| crystal | space group | case | functional | remark | result |
|---|---|---|---|---|---|
| wurtzite-structure AlN with 12.5% of its cation sites occupied by Sc | - | zero stress, one Al42Sc6N48 SQS supercell, coherent switching path through the planar layered-hexagonal structure | GGA-PBEsol | the same calculation in r2SCAN+rVV10 missed its lab check; real films switch at far lower fields | intrinsic coercive field from the maximum slope of the switching path, forward 19.6 MV/cm; intrinsic switching field from the maximum slope of the energy path, backward 19.6 MV/cm |
| low-density amorphous InGaZnO4 (5.53 g/cm³) | - | O atom (bonded to 2 In, 1 Ga and 1 Zn; 3.69 Å from the defect) at an O vacancy (charge +2; the missing O was bonded to 1 In, 1 Ga and 2 Zn; nearest metals Ga at 2.4 Å, In at 2.5 Å, Zn at 2.5 Å, Zn at 2.8 Å and Ga at 3.2 Å) | r²SCAN | such values missed their lab check; a learned potential made the glass | NQCC C_Q for ¹⁷O -2.29 MHz; electric field gradient asymmetry parameter 0.81 |
| C substituting for Si at the Σ3 (112)[1-10] symmetric tilt grain boundary in fluorite CoSi2 | - | GB solute coverage = 0.96 atoms nm⁻² | LAK + Landauer transport | the same calculation in r2SCAN missed its lab check on pure metals' clean boundaries; may not be converged | added area-specific resistance vs. the undoped boundary 0.13 fΩ m²; resistance–area product (RA) 1.94 fΩ m²; average probability of electron reflection 61.0 %; Landauer G/A 0.3146 ×10¹⁵ S/m² |
| gaseous SnCp | - | name: (cyclopentadienyl)tin | B2GP-PLYP-D3(BJ)//ωB97X-D3(BJ) | not checked against measurements | VIE 5.72 eV; AIE 5.09 eV; EA_vert 0.32 eV; electron affinity (adiabatic, anion rearranged) 0.78 eV; vertical detachment energy of the rearranged negative ion 1.17 eV |
| freestanding (111)-oriented nonpolar Pbcn ZrO2 thin film with a thickness of 5 cation layers | - | 4 adsorbed H2O per face per 48 Å² surface unit cell, indices based on a 5.0 × 5.6 × 5.2 Å unit cell | r²SCAN+rVV10 | not checked against measurements; the Pbcn crystal isn't quite a minimum; some molecules are loosely bound and turn easily; sensitive to the arrangement of H; the k-mesh can miss a band edge | ionisation energy (mean of both faces) 7.17 eV; electron affinity averaged over both surfaces 2.17 eV; computed electronic band gap (counting any surface states) 5.01 eV |
| methylated amorphous SiO2 as a model for SiOCH, with 2.8 Si–CH3 nm⁻² and 1.4 OH nm⁻² | - | Si2H6 adsorbed, 1.45 nm² supercell | optB88-vdW//r²SCAN+rVV10 | not checked against measurements; one patch of a glass that a learned potential made; the slab may have a lower form | molecular E_ads, negative for exothermic adsorption -0.61 eV |
| Mo | Im-3m | free-standing 0.67 nm thick (110) film, 3 atomic layers | PBEsol on rescaled r²SCAN geometries | this method missed its lab check on elements' work functions | WF 4.80 eV |
| gas-phase dissociative attachment (e + Al(CF3)2 → CF3 + Al(CF3)⁻) | - | - | PBE0-D3(BJ)//ωB97X-D3(BJ) | not checked against measurements | thermodynamic threshold (T = 0 K) 0.87 eV |
| a-Si3N4 with 4.3 NH2/nm² and 4.3 NH/nm² | - | reaction Mo(PhEt)2 → Mo(PhEt)* + PhEt (Mo(PhEt)2 = bis(ethylbenzene)molybdenum), 1.16 nm² supercell, gas pressure 10 Pa | transition-state theory on HSE06-D3(BJ)//r²SCAN+rVV10 | r2SCAN+rVV10 missed its lab check on sticking probabilities; a lower path may exist; an upper limit; crowded by its periodic images; from a constrained structure, not a true saddle; its edge-sharing tetrahedra may be unusually reactive; one patch of a glass that a learned potential made; the slab has a lower form; with estimated vibrations | Arrhenius activation energy of the reaction from the adsorbed state at 250 °C 1.91 eV; log10(k/s⁻¹) from the adsorbed state at 250 °C -7.4 |
| isolated neutral Si–Cd atom pair | - | lowest state found, φ defined by V(r) = (Z_1Z_2e²/4πε_0r)φ(r) | scalar-relativistic r²SCAN | not checked against measurements | screening function φ(1.1 Å) 0.00770; screening function φ(1.2 Å) 0.00544; screening function φ(1.3 Å) 0.00388; screening function φ(1.4 Å) 0.00277; screening function φ(1.5 Å) 0.00196; screening function φ(1.6 Å) 0.00135 |
| cyclo[C(CHCH3)CHCH(O)CHCH](ads) + O(ads) → cyclo[C(CCH3)CHCH(O)CHCH](ads) + OH(ads) on Ru(10-11) | - | - | rev-vdW-DF2 | not checked against measurements | ΔrE for separately adsorbed species 0.36 eV |
| isolated neutral Cr–Ba atom pair | - | lowest-energy electronic solution found, classical scattering integral over the repulsive part of the pair potential, energy as ECM | scalar-relativistic PBE0 | not checked against measurements | transport cross section at 100 eV 4.45 Å²; transport cross section at 300 eV 2.78 Å²; transport cross section at 1000 eV 1.49 Å²; transport cross section at 3000 eV 0.783 Å² |
| reaction Ni(acac)* → Ni* + acac* on Al/Ni-terminated NiAl(110) precovered with 6.4 O per nm² | - | 0.94 nm² cell, acac: acetylacetonate | harmonic transition-state theory on r²SCAN+rVV10//rev-vdW-DF2 | the same calculation in rev-vdW-DF2 missed its lab check on clean surfaces' barriers; the surface itself rearranges; the saddle has no imaginary mode on a rigid slab; the search may have missed a lower arrangement of the layer | decadic logarithm of the forward rate coefficient in s⁻¹ at 200 °C 3.2; decadic logarithm of the forward rate coefficient in s⁻¹ at 300 °C 4.8; decadic logarithm of the forward rate coefficient in s⁻¹ at 400 °C 5.9 |
| CH3C(CH2)CH3* + O* → CH3C(CH2)CH2* + OH* step on the (110) surface of W | - | - | optB88-vdW//rev-vdW-DF2 | not checked against measurements | ΔrE for separately adsorbed species 0.51 eV |
| the transition state of the gas-phase reaction Zr(N(CH3)2)4 + Si(NH2)4 → Zr(NHSi(NH2)3)(N(CH3)2)3 + HN(CH3)2 | - | singlet path; second reactant: a molecular model of an amino group; surface modeled: silicon nitride | ωB97X-D3(BJ) | another of the model's groups binds in the highest saddle, which may lie too low | incipient H–N bond distance 1.41 Å; BO_Mayer(H–N) of the forming bond 0.32 |
| pristine Cu(111) | - | P atom (bonded to 3 Cl, and to Cu of the surface) of intact adsorbed PCl3, at a coverage of 1.14/nm² | r²SCAN ΔSCF on r²SCAN+rVV10 geometries | its lab check passed, but had no case like this; at best metastable, as a reacted form is lower | Fermi-referenced P 2p3/2 XPS binding energy calibrated to a single measured peak 132.39 eV |
| 4H-carborundum | P6_3mc, #186 | nickel interstitial defect, 4H polytype, charge +2, spin 1, about C3v symmetry, nucleus: C with 4 Si at 1.91 to 1.95 Å and 1 Ni at 2.26 Å, 2.26 Å from the atom with the most spin, mean of 3 alike | PBEsol on HSE06 geometries | - | ¹³C Fermi contact term a 17.8 MHz; ¹³C anisotropic hyperfine parameter b (A∥ = a + 2b) 5.61 MHz; spin-up minus spin-down electron count in the atom's Voronoi cell 0.097 electrons |
| gaseous ZnEt2 | - | name: diethylzinc (DEZ) | binary-encounter-Bethe (BEB) theory on Hartree-Fock orbitals with an ωB97M-V threshold | not checked against measurements | Maxwellian electron-impact ionization rate coefficient at Te = 2 eV 4.2e-16 m³/s; Maxwellian electron-impact ionization rate coefficient at Te = 3 eV 3.1e-15 m³/s; Maxwellian electron-impact ionization rate coefficient at Te = 5 eV 1.9e-14 m³/s; Maxwellian electron-impact ionization rate coefficient at Te = 10 eV 9.9e-14 m³/s |
| zinc-blende Si0.5Ge0.5 | - | niobium at the silicon position, atomically ordered alloy, net magnetization 0 μB/cell (q = +1), 1 μB/cell (q = 0) | HSE | other motions may carry the capture; one vibration describes it poorly; such barriers missed their lab check, and real ones can be far lower | Marcus activation energy for electron capture by the defect in charge state +1 0.33 eV |
| scandium-doped ZrO2 in the polar Pca2_1 phase, Sc on 6.25% of cation sites with compensating V_O on 1.56% of O sites | - | ε = -2% (biaxial), (001) film, Zr30Sc2O63 SQS supercell, uniform P reversal, spacer and polar layers trading places | GGA-PBEsol | not checked against measurements | polarization reversal barrier 36.9 meV per formula unit; relative energy of the reversed state (initial state = 0, dopants not redistributed) 17.8 meV per formula unit; ferroelectric polarization Ps along c, half of the total reversal 2P_s 55.4 μC/cm2 |
| SiClCH3 adsorbed on Si-terminated C54-TiSi2(111) | - | - | r²SCAN+rVV10//rev-vdW-DF2 | the same calculation in rev-vdW-DF2 missed its lab check | formation energy ΔEf with respect to gaseous CH4, SiH4, HCl and H2 -1.12 eV |
| 2H-tungsten(IV) selenide | - | rhenium at the tungsten position | r²SCAN+rVV10 with HSE06 band edges | spin-orbit coupling matters here, and is left out; less sure for a partly filled d or f shell | (+/0) CTL above the VBM 1.08 eV; (+/0) CTL below the CBM 0.42 eV |
| the gas-phase dissociation Mg(NMe2)(OH) → Mg(OH) + NMe2 | - | - | B2GP-PLYP-D3(BJ)//ωB97X-D3(BJ) | not checked against measurements | bond strength (BDE, 0 K) 2.84 eV |
| amorphous In-Zn-O with In:Zn = 1:3 | - | O vacancy (charge +1; the missing O was bonded to 1 In and 3 Zn; nearest metals Zn at 1.9 Å, Zn at 1.9 Å, Zn at 2.5 Å, In at 2.6 Å and In at 3.3 Å) | r²SCAN | not checked against measurements; a learned potential made the glass; it may ionize in a larger cell; this form is never the stable one in HSE06 | standard deviation σ of the entire In, Ga and H hyperfine pattern in ESR 19.5 mT; RMS field spread σB of the whole In, Ga and H EPR hyperfine pattern about its center of gravity (largest single-nucleus contribution excluded) 17.0 mT; participation ratio P of the spin distribution (~150-atom cell, whole cell = 1) 0.108 |